| Compound | Space group | Case | Theory | Remark | Result |
|---|---|---|---|---|---|
| GaInPSb | Pmm2 | - | DFT-r2SCAN | without LO-TO splitting | top optical phonon 318 cm-1 |
| Sr3BaNa4As4 | P-43m | - | DFT-r2SCAN | - | mean electronic relative permittivity 5.807; long-wavelength refractive index (mean over directions) 2.410; birefringence (extraordinary less ordinary index) 0.000 |
| InLa2BaN | P4/mmm | - | PET-OMat-S (machine-learned potential) | - | volume 29.7 Å³/atom |
| TiV2Ru | F-43m | at 3 GPa | HISS | - | density of states within about 0.2 eV of the Fermi level 0.947 states/eV per atom; mean Fermi velocity 4.390 10⁵ m/s |
| Tl3VSeS3 | R3m | - | PET-OMat-S (machine-learned potential) | - | shear modulus (Hill average) 6.32 GPa; Young's modulus (Hill average) 17.12 GPa; highest zone-centre vibration of the computed cell 460.2 cm⁻¹; energy of mixing from Tl3VS4 and Tl3VSe4 in the I-43m structure -3.150 meV/atom; Poisson's ratio (Hill average) 0.355; longitudinal speed of sound in a polycrystal 2.166 km/s |
| AsSeCl | P3m1 | - | r2SCAN+D3(BJ) | - | computed smallest direct gap 1.386 eV |
| BeCd2ZnS4 | R3m | +1.2% uniaxial strain along [11-20] | LAK | - | computed smallest direct gap 2.401 eV |
| SnGe2SiO8 | C2/m | - | DFT-PBEsol | - | mean electron mass 0.26 m_e |
| AlLuMgO4 | Imma | - | DFT-PBEsol | - | mean electron mass 0.36 m_e |
| InZnTi2 | P4/mmm | - | DFT-r2SCAN | - | density of states within about 0.2 eV of the Fermi level 0.924 states/eV per atom; mean Fermi velocity 3.256 10⁵ m/s |
| Pd3Al | I4/mcm | - | EAM (force field) | doubtful | volume 15.2 Å³/atom |
| AlAgSeTe | I212121 | - | DFT (LDA) | - | computed band gap 0.92 eV |
| NiCeGe3 | Fmm2 | - | DFT-r2SCAN | doubtful | volume 18.4 Å³/atom |
| HgPdYGe2 | I-4m2 | - | BEEF-vdW | - | density of states within about 0.2 eV of the Fermi level 0.270 states/eV per atom |
| Mg4SeTe3 | R3m | (0001)-plane biaxial strain: -1.6% | G0W0+BSE | - | refractive index at 589 nm with excitons 2.417 |
| ZnMgSe2 | P-4m2 | - | DFT-PBEsol | - | volume 24.2 Å³/atom |
| GaPtV | P-62m | - | DFT-r2SCAN | - | computed band gap 0.00 eV |
| AlTi2TaB | P4/mmm | - | PET-MAD-S 1.6 (machine-learned potential) | - | lowest optical phonon at the zone centre (negative if imaginary) 172.8 cm⁻¹ |
| tantalum digermanide (TaGe2) | P6222 | shear strain of +1.5% between the [0001] and [1-100] directions | MACE-MPA-0 (machine-learned potential) | without LO-TO splitting | top optical phonon 238 cm-1 |
| HfPt4Se9Te | P3m1 | - | DFT-r2SCAN | - | density of states within about 0.4 eV of the Fermi level 0.206 states/eV per atom |
| SnPd | P63/mmc | - | DFT-PBEsol | - | density of states within about 0.2 eV of the Fermi level 0.467 states/eV per atom; mean Fermi velocity 8.101 10⁵ m/s; Drude plasma energy (mean over directions) 7.318 eV; Drude plasma energy (in the basal plane) 7.955 eV; Drude plasma energy (along c) 5.841 eV; resistivity times mean free path, ρλ (mean over directions) 9.286 10⁻¹⁶ Ω m² |
| NiV3Ta2 | R-3m | - | PBEsol+DMFT | - | largest lasting moment of a d shell in the paramagnet 0.219 μB; largest instantaneous moment of a d shell 1.876 μB; mass enhancement of the quasiparticles 1.221 |
| SrMgCu2Ge2 | P-3m1 | - | SCAN | - | density of states within about 0.2 eV of the Fermi level 0.401 states/eV per atom |
| AlInS2 | P-1 | - | DFT-r2SCAN | - | volume 24.8 Å³/atom |
| SnGeS4 | Pc | - | DFT-r2SCAN | - | mean electron mass 0.42 m_e |
| KNbTe2 | P-6m2 | - | PET-OMat-S (machine-learned potential) | - | energy of formation -0.65 eV/atom |
| BaIn2Cl2Br2 | C2/m | - | rVV10 | - | density 3.901 g/cm³; mean distance to the nearest neighbour 3.098 Å; lattice constant a 15.28 Å; lattice constant b 4.505 Å; lattice constant c 7.948 Å; β of the conventional cell 111.6 ° |
| Al4C2SSe | I-4 | - | DFT-r2SCAN | - | static permittivity 10.3 |
| KNaSeO4 | I-4 | - | DFT-HSE06 | - | energy of formation -1.42 eV/atom |
| In2Pd3Sc2 | R-3m | - | r2SCAN+SOC | - | energy of formation -0.80 eV/atom |
| TiSi4TaC6 | P3m1 | (10-10)-plane biaxial strain: -1.2% | r2SCAN+SOC | - | volume 11.2 Å³/atom |
| PbMgLi2Se4 | I-4 | - | DFT-PBEsol | - | lowest optical phonon at the zone centre (negative if imaginary) 53.34 cm⁻¹ |